First-principles data

At the r²SCAN+rVV10 level, the reaction La-O + H2O → La-OH + H-O of one molecule with one La-O bond in amorphous LaAlO3 network (at one 2.5 Å bond picked for a low transition state, with the attacked La bonded to 6 O, and the leaving O to 1 Al and 3 La at angles of 91°, 111° and 141° to the bond, with the molecule beside it, before it reacts) (remark: a learned potential made the glass; other bonds change too) shows a Bader charge on La at the site of attack of 2.17 e, an AIM charge on the departing oxygen atom of -1.52 e, a q_Bader(O of the molecule) of -1.37 e and a Bader charge on the transferred H atom of 0.65 e.